{"compound": "tetragonal AsIn₅P₂Sb₂", "space_group": "I-4m2", "system": "Pb_{In} (next to 2 P and 2 Sb), 1 out of 25", "method": "HSE06 hybrid DFT", "remark": "doubtful", "energy of substitution [eV]": 1.42}
{"compound": "rhombohedral CaO₃Zr", "space_group": "R-3", "method": "HSE06 hybrid DFT", "theoretical largest spacing between adjacent energy levels near the Fermi level [eV]": 6.546, "theoretical HOMO-LUMO gap [eV]": 6.546}
{"compound": "Zn8SSe7", "space_group": "P3m1", "method": "r2SCAN meta-GGA", "unit-cell parameter a [Å]": 3.976, "lattice constant c [Å]": 26.12}
{"compound": "Y4RuIr2", "space_group": "R-3m", "method": "BLYP", "N(E) within ~0.2 eV of EF [states/eV per atom]": 0.481}
{"compound": "tetragonal Co₃Pt₅", "space_group": "P4/mmm", "system": "(110) face, film thickness 7.6 Å", "method": "HSE06 hybrid DFT", "remark": "doubtful: the cells may be in different spin or electronic states, so their differences needn't come from the stated change", "total magnetic moment per atom [μB/atom]": 1.10}
{"compound": "tetragonal Au₂SnY₂", "space_group": "P4₂/mnm", "system": "(101) face, film thickness 10.7 Å", "method": "DFT (PBEsol)", "N(E) within ~0.2 eV of EF [states/eV per atom]": 0.636}
{"compound": "Zr8CN2", "space_group": "C2/m", "system": "(010) surface, 3.8 Å film", "method": "DFT (PBEsol)", "work function [eV]": 3.37}
{"compound": "monoclinic BaCrCuTe₃", "space_group": "P2₁/m", "system": "(010) face, film thickness 8.4 Å", "method": "r2SCAN+rVV10", "work function [eV]": 4.20}
{"compound": "triclinic Cl₃K", "space_group": "P-1", "system": "(001) face, film thickness 22.8 Å", "method": "DFT-LDA", "remark": "doubtful: it includes the strain energy of another functional's geometry", "γ_surf [J m-2]": 0.11}
{"compound": "B13C2", "space_group": "R-3m", "method": "HSE06 hybrid DFT", "N(E) within ~0.4 eV of EF [states/eV per atom]": 0.175}
{"compound": "monoclinic Hg₃S₄Zn", "space_group": "Cm", "system": "(010) face, film thickness 10.1 Å", "method": "HSE06 hybrid DFT", "IP [eV]": 6.22}
{"compound": "monoclinic Al₃CoCuRh", "space_group": "C2", "system": "Au_{Rh}, 1 out of 4", "method": "optB88-vdW", "remark": "doubtful: it includes the strain energy of another functional's geometry", "energy of substitution [eV]": 1.69}